At the DD-RSH-CAM level, a vanadium dopant on a tantalum site in B-ditantalum pentoxide (remark: the carriers may be the host's own; a charge may not be stable; a further charge may be stable; this method missed its lab check) shows a highest stable charge of 2 e.
At the HSE06 level, N on O's site in amorphous InGaZnO4 (cooled at 270 K/ps) (at an O site originally bonded to Zn at 1.89 Å, Zn at 1.95 Å, Zn at 2.10 Å, In at 2.17 Å) (remark: a learned potential made the glass; not checked against measurements, and a related check on crystals missed; one site in one model) shows a reaction energy of filling the O vacancy (negative if favourable) (from ½N2, charge 0 when empty and -1 when filled, Fermi level at the conduction band minimum) of 0.11 eV and a reaction energy of filling the O vacancy (negative if favourable) (from ½N2, charge +2 when empty and -1 when filled, Fermi level at the conduction band minimum) of -0.51 eV.
At the rev-vdW-DF2 level, MeOH adsorbed on bare θ-TaN(0001), ending in Ta (1.12 intact molecules per nm²) (remark: the surface is metastable, as it has a lower form; at best metastable, as a reacted form is lower in r2SCAN+rVV10) shows a shortest bond from adsorbate O to surface Ta of 2.21 Å.
At the HISS + transition-state theory with r2SCAN prefactors level, hydrogen interstitial (H_i) in amorphous Ga-Zn oxide with Ga:Zn = 1:2 (sample #7, 156 atoms) (remark: a learned potential made the glass; the activation energy is too high, to judge by measurements) shows a log10 of the defect's diffusivity in cm²/s (at 100 °C, Fermi level at the conduction band minimum, with trapping at charge -1) of -22.0, a log10 of the defect's diffusivity in cm²/s (at 200 °C, Fermi level at the conduction band minimum, with trapping at charge -1) of -17.7, a log10 of the defect's diffusivity in cm²/s (at 300 °C, Fermi level at the conduction band minimum, with trapping at charge -1) of -14.8 and a log10 of the defect's diffusivity in cm²/s (at 400 °C, Fermi level at the conduction band minimum, with trapping at charge -1) of -12.8.
According to r2SCAN, an In atom (bonded to 6 O; 3.70 Å from the defect) at an O vacancy holding one H (charge -1; as H on metal; the missing O was bonded to 1 In and 2 Ga; nearest metals Zn at 1.7 Å, In at 1.8 Å, In at 2.3 Å, In at 2.4 Å and Ga at 3.5 Å) in amorphous 4:1:1 indium-gallium-zinc oxide (remark: not checked against measurements; a learned potential made the glass; metals trap two of the electrons, and in HSE06 such forms are almost never as stable as charge +1; without the cell's charged background, about 0.2 eV higher per unit of positive charge; with the core hole its sign may differ) has an initial-state In 1s binding-energy shift (relative to its element's mean in the defect-free film) of 0.08 eV and an initial-state In 1s binding-energy shift (relative to the same atom without the defect) of -0.06 eV.
According to r2SCAN, a Ga atom (bonded to 3 O and 1 H; to 4 O without the defect; 1.74 Å from the defect) at an O vacancy holding two H (charge +2; as one H on metal and a hydroxyl; the missing O was bonded to 2 Ga and 1 Zn; nearest metals Ga at 1.9 Å, Ga at 2.0 Å, Zn at 2.9 Å, Ga at 3.3 Å and Ga at 3.3 Å) in amorphous 1:3:2 indium-gallium-zinc oxide (remark: such values missed their lab check; a learned potential made the glass) has a quadrupole coupling C_Q of ⁷¹Ga of 25.2 MHz and a field-gradient asymmetry η of 0.39.
According to PBE0-D3(BJ)//ωB97X-D3(BJ), gaseous Ir(PF3)4 (name: tetrakis(trifluorophosphine)iridium) (remark: not checked against measurements) has a vertical ionization energy of 8.11 eV, an adiabatic ionization energy of 7.03 eV, a vertical electron affinity of 2.81 eV, an adiabatic electron affinity of 3.90 eV and an anion vertical detachment energy of 4.82 eV.
At the transition-state theory on rev-vdW-DF2//r2SCAN+rVV10 level, the reaction SiH3Me → SiH2Me* + H* (opening one of the surface's Si-Si bonds; SiH3Me = methylsilane) on Si(100)-(2×1), with one H on each dimer atom (1.18 nm² cell, gas at 10 Pa) (remark: this method missed its lab check on sticking probabilities) shows a log10 of the net rate per site in s⁻¹, ignoring competing reactions (150 °C) of -21.0, a log10 of the net rate per site in s⁻¹, ignoring competing reactions (250 °C) of -16.6, a log10 of the net rate per site in s⁻¹, ignoring competing reactions (350 °C) of -13.6 and a log10 of the net rate per site in s⁻¹, ignoring competing reactions (450 °C) of -11.4.
At the r2SCAN level, a Zn atom (bonded to 4 O at 1.91 to 2.10 Å) in amorphous 5:1:6 indium-gallium-zinc oxide (quenched sample no. 4, free of defects) (remark: such values missed their lab check; a learned potential made the glass) shows a quadrupole coupling C_Q of ⁶⁷Zn of -21.8 MHz and a field-gradient asymmetry η of 0.60.
At the r2SCAN+rVV10 level, hydroxylated anatase TiO2(001) with 4.7 × 10¹⁴ terminal OH cm⁻² and 1.6 × 10¹⁴ adsorbed HCl cm⁻² (lateral cell area of 1.28 nm²) (remark: from a provisional projection) shows a mean ICOHP of the intact back bonds to Ti before the modification (surface O bonded to 1 H of the added atoms) of -6.21 eV and a mean ICOHP of the intact back bonds to Ti after the modification (surface O bonded to 1 H of the added atoms) of -3.20 eV.
According to ωB97M-V/SMD//B3LYP-D4 with no outer waters, [Cr(HO2)2(H2O)4]⁺ in aqueous solution (octahedral, quartet, ligand bound by 2 O, protonated at O ×2; ligand, in any protonation state: peroxide) has an intrinsic atomic orbital charge on Cr of 1.50 e, a mean intrinsic atomic orbital charge per HO2 ligand of -0.56 e, a mean intrinsic atomic orbital charge per water ligand of 0.15 e, an intrinsic atomic orbital charge on the most positive H of 0.444 e and a spin population on Cr of 2.94.
According to a collision-limit estimate on r2SCAN-D4//PBE0-D3(BJ), the gas-phase reaction B(OMe)3 → B(OMe)2 + OMe (remark: not checked against measurements) has a log10 of an upper bound on the high-pressure rate constant in s⁻¹ (200 °C) of -38.4, a log10 of an upper bound on the high-pressure rate constant in s⁻¹ (300 °C) of -28.3 and a log10 of an upper bound on the high-pressure rate constant in s⁻¹ (400 °C) of -21.1.